First-principles data

Q: What does LAK with a full core hole on r²SCAN geometries give for an O atom (neighbours In at 2.19 Å (which has 6 O), In at 2.20 Å (5 O), In at 2.25 Å (6 O), In at 2.30 Å (6 O); 2.02 Å from the defect) at an O vacancy (charge +2; the missing O was bonded to 2 In and 2 Ga; nearest metals Ga at 2.3 Å, Ga at 2.3 Å, In at 2.4 Å, In at 2.4 Å and In at 3.6 Å) in amorphous In-Ga-O with In:Ga = 2:1 (1 eV smearing, energy calibration from the experimental ZnO peak position) (remark: such values missed their lab check; a learned potential made the glass)?
A: The leading-edge position of the O K-edge XAS at σ_abs = 0.25 Mb is 531.28 eV, the O K-edge XAS centroid (528–548 eV) is 537.91 eV, the energy position of peak 1 of 2 in the O K-edge X-ray absorption near-edge structure is 533.1 eV and the O K-edge XAS peak position (peak 2 of 2) is 537.8 eV.

Q: What does r²SCAN with half a core hole give for an O atom (neighbours Zn at 2.00 Å (which has 4 O), In at 2.07 Å (6 O), In at 2.15 Å (6 O), Zn at 2.16 Å (5 O)) in amorphous In-Zn-O with In:Zn = 2:1 (defect-free quenched configuration #8, spectral broadening 1 eV, measured ZnO peak used as the energy calibration standard) (remark: such values missed their lab check; a learned potential made the glass)?
A: The leading-edge position of the O K-edge XAS at σ_abs = 0.25 Mb is 531.39 eV, the O K-edge XAS centroid (528–548 eV) is 538.71 eV, the energy position of peak 1 of 3 in the O K-edge X-ray absorption near-edge structure is 534.0 eV, the O K-edge XAS peak position (peak 2 of 3) is 539.8 eV and the E_peak (O K-edge absorption, peak 3 of 3) is 545.1 eV.

Q: What does r²SCAN with half a core hole give for an O atom (neighbours In at 2.08 Å (which has 5 O), In at 2.09 Å (5 O), In at 2.15 Å (5 O)) in amorphous In-Ga oxide (In:Ga = 1:2) (defect-free, quenched sample 3, 1 eV broadening, energy scale calibrated to ZnO's measured peak) (remark: such values missed their lab check; a learned potential made the glass)?
A: The leading-edge position of the O K-edge XAS at σ_abs = 0.25 Mb is 531.11 eV, the O K-edge XAS centroid (528–548 eV) is 538.37 eV, the energy position of peak 1 of 5 in the O K-edge X-ray absorption near-edge structure is 533.0 eV, the O K-edge XAS peak position (peak 2 of 5) is 535.7 eV, the E_peak (O K-edge absorption, peak 3 of 5) is 538.3 eV and the O K-edge XAS peak position (4th of 5 peaks) is 540.6 eV.

Q: What does LAK with a full core hole on r²SCAN geometries give for an O atom (of a hydroxyl; neighbours Zn at 1.90 Å (which has 4 O), Zn at 2.03 Å (4 O), In at 2.35 Å (5 O); H at 1.002 Å; 1.0 Å from the defect) at interstitial H (charge +1; as a hydroxyl; nearest metals Zn at 2.5 Å, Zn at 2.5 Å, In at 2.7 Å, In at 3.0 Å and In at 3.0 Å) in amorphous In-Zn oxide (In:Zn = 1:1) (1 eV broadening, energy scale calibrated to ZnO's measured peak) (remark: such values missed their lab check; a learned potential made the glass)?
A: The leading-edge position of the O K-edge XAS at σ_abs = 0.25 Mb is 533.54 eV, the O K-edge XAS centroid (528–548 eV) is 539.49 eV, the energy position of peak 1 of 2 in the O K-edge X-ray absorption near-edge structure is 535.2 eV and the O K-edge XAS peak position (peak 2 of 2) is 538.4 eV.

Task: estimate the LAK with a full core hole on r²SCAN geometries result for an O atom (neighbours Ga at 1.82 Å (which has 4 O), Ga at 1.95 Å (5 O), Ga at 1.98 Å (5 O)) in amorphous indium gallium zinc oxide with an atomic ratio of In:Ga:Zn = 1:2:1 (defect-free quenched configuration #8, spectral broadening 1 eV, measured ZnO peak used as the energy calibration standard) (remark: such values missed their lab check; a learned potential made the glass).
Answer: leading-edge position of the O K-edge XAS at σ_abs = 0.25 Mb 532.61 eV, O K-edge XAS centroid (528–548 eV) 538.85 eV, energy position of peak 1 of 3 in the O K-edge X-ray absorption near-edge structure 534.8 eV, O K-edge XAS peak position (peak 2 of 3) 538.5 eV and E_peak (O K-edge absorption, peak 3 of 3) 544.6 eV

Task: estimate the r²SCAN with a full core hole result for an O atom (neighbours In at 2.01 Å (which has 5 O), In at 2.09 Å (6 O), In at 2.11 Å (6 O)) in low-density amorphous structure of InGaZnO4 at 4.75 grams per cubic centimetre (defect-free quenched configuration #6, spectral broadening 1 eV, measured ZnO peak used as the energy calibration standard) (remark: such values missed their lab check; a learned potential made the glass).
Answer: leading-edge position of the O K-edge XAS at σ_abs = 0.25 Mb 531.54 eV, O K-edge XAS centroid (528–548 eV) 538.17 eV, energy position of peak 1 of 2 in the O K-edge X-ray absorption near-edge structure 533.6 eV and O K-edge XAS peak position (peak 2 of 2) 537.9 eV

Q: What does LAK with a full core hole on r²SCAN geometries give for an O atom (neighbours Ga at 1.89 Å (which has 4 O), In at 2.22 Å (6 O), Zn at 2.25 Å (5 O), In at 2.46 Å (6 O), In at 2.54 Å (4 O); 3.01 Å from the defect) at an O vacancy (charge 0; the missing O was bonded to 1 In, 1 Ga and 1 Zn; nearest metals In at 1.8 Å, Ga at 2.5 Å, Zn at 2.6 Å, Zn at 2.7 Å and In at 3.3 Å) in amorphous indium gallium zinc oxide with an atomic ratio of In:Ga:Zn = 3:2:1 (1 eV smearing, energy calibration from the experimental ZnO peak position) (remark: such values missed their lab check; a learned potential made the glass; it may ionize in a larger cell)?
A: The leading-edge position of the O K-edge XAS at σ_abs = 0.25 Mb is 531.12 eV, the O K-edge XAS centroid (528–548 eV) is 538.15 eV, the energy position of peak 1 of 4 in the O K-edge X-ray absorption near-edge structure is 533.5 eV, the O K-edge XAS peak position (peak 2 of 4) is 535.5 eV, the E_peak (O K-edge absorption, peak 3 of 4) is 537.3 eV and the O K-edge XAS peak position (4th of 4 peaks) is 541.2 eV.

Q: What does LAK with a full core hole on r²SCAN geometries give for an O atom (neighbours Ga at 1.84 Å (which has 4 O), Zn at 1.90 Å (4 O), Zn at 1.92 Å (5 O)) in amorphous Ga-Zn oxide (Ga:Zn = 1:1) (defect-free, quenched sample 4, 1 eV broadening, energy scale calibrated to ZnO's measured peak) (remark: such values missed their lab check; a learned potential made the glass)?
A: The leading-edge position of the O K-edge XAS at σ_abs = 0.25 Mb is 532.36 eV, the O K-edge XAS centroid (528–548 eV) is 538.55 eV, the energy position of peak 1 of 3 in the O K-edge X-ray absorption near-edge structure is 534.3 eV, the O K-edge XAS peak position (peak 2 of 3) is 536.1 eV and the E_peak (O K-edge absorption, peak 3 of 3) is 540.6 eV.

Task: estimate the LAK with a full core hole on r²SCAN geometries result for an O atom (neighbours Ga at 1.82 Å (which has 4 O), Ga at 1.90 Å (4 O), Zn at 2.03 Å (4 O)) in amorphous Ga-Zn-O with Ga:Zn = 5:1 (defect-free quenched configuration #4, spectral broadening 1 eV, measured ZnO peak used as the energy calibration standard) (remark: such values missed their lab check; a learned potential made the glass).
Answer: leading-edge position of the O K-edge XAS at σ_abs = 0.25 Mb 532.58 eV, O K-edge XAS centroid (528–548 eV) 538.69 eV, energy position of peak 1 of 4 in the O K-edge X-ray absorption near-edge structure 534.2 eV, O K-edge XAS peak position (peak 2 of 4) 535.8 eV, E_peak (O K-edge absorption, peak 3 of 4) 539.2 eV and O K-edge XAS peak position (4th of 4 peaks) 546.9 eV

Q: What does LAK with a full core hole on r²SCAN geometries give for an O atom (neighbours Ga at 1.91 Å (which has 5 O), In at 2.13 Å (5 O), In at 2.16 Å (6 O)) in amorphous indium gallium zinc oxide with an atomic ratio of In:Ga:Zn = 1:4:1 (defect-free quenched configuration #4, spectral broadening 1 eV, measured ZnO peak used as the energy calibration standard) (remark: such values missed their lab check; a learned potential made the glass)?
A: The leading-edge position of the O K-edge XAS at σ_abs = 0.25 Mb is 531.26 eV, the O K-edge XAS centroid (528–548 eV) is 538.77 eV, the energy position of peak 1 of 3 in the O K-edge X-ray absorption near-edge structure is 532.7 eV, the O K-edge XAS peak position (peak 2 of 3) is 538.3 eV and the E_peak (O K-edge absorption, peak 3 of 3) is 540.0 eV.

Q: What does LAK with a full core hole on r²SCAN geometries give for an O atom (neighbours Zn at 1.95 Å (which has 4 O), Zn at 1.98 Å (4 O), In at 2.13 Å (5 O), In at 2.28 Å (5 O); 2.48 Å from the defect) at an O vacancy (charge 0; the missing O was bonded to 2 In and 2 Zn; nearest metals Zn at 1.7 Å, In at 1.9 Å, In at 2.3 Å, Zn at 2.3 Å and Zn at 2.9 Å) in amorphous In-Zn oxide (In:Zn = 1:5) (1 eV broadening, energy scale calibrated to ZnO's measured peak) (remark: such values missed their lab check; a learned potential made the glass; it may ionize in a larger cell)?
A: The leading-edge position of the O K-edge XAS at σ_abs = 0.25 Mb is 531.64 eV, the O K-edge XAS centroid (528–548 eV) is 538.47 eV, the energy position of peak 1 of 2 in the O K-edge X-ray absorption near-edge structure is 533.6 eV and the O K-edge XAS peak position (peak 2 of 2) is 542.3 eV.

Task: estimate the r²SCAN with a full core hole result for an O atom (of a hydroxyl; neighbours In at 2.10 Å (which has 5 O), In at 2.17 Å (5 O), In at 2.27 Å (6 O); H at 0.997 Å; 1.0 Å from the defect) at interstitial H (charge +1; as a hydroxyl; nearest metals In at 2.4 Å, In at 2.5 Å, Ga at 2.6 Å, In at 2.8 Å and In at 3.0 Å) in amorphous indium gallium zinc oxide with an atomic ratio of In:Ga:Zn = 2:1:1 (1 eV smearing, energy calibration from the experimental ZnO peak position) (remark: such values missed their lab check; a learned potential made the glass).
Answer: leading-edge position of the O K-edge XAS at σ_abs = 0.25 Mb 533.71 eV, O K-edge XAS centroid (528–548 eV) 539.45 eV, energy position of peak 1 of 2 in the O K-edge X-ray absorption near-edge structure 538.0 eV and O K-edge XAS peak position (peak 2 of 2) 539.5 eV